DFT results

We ran r2SCAN+U on La3BeAlO7 (P63, no. 173) and found that its V/N is 13.2 A^3/atom.
When CsTa8Si8N20 (P-6m2) is calculated with r2SCAN+rVV10, the V/N is 12.6 A^3/atom.
We ran r2SCAN on KPd5 (P6/mmm) and found that its V/N is 18.6 A^3/atom.
When Be2InSi2N5 (C2, no. 5) is calculated with r2SCAN, the V/N is 9.5 A^3/atom.
When Sc4ZrN4 (I4/m, no. 87) is calculated with r2SCAN, the V/N is 12.9 A^3/atom.
We ran HSE06 on BaGeSiO5 (P21/c, no. 14) and found that its V/N is 16.0 A^3/atom.
When sulvanite-type Cu3TaS4 is calculated with r2SCAN, the V/N is 20.6 A^3/atom.
We ran r2SCAN on Os35Cu (P-6m2, no. 187) (no spin) and found that its V/N is 14.0 A^3/atom.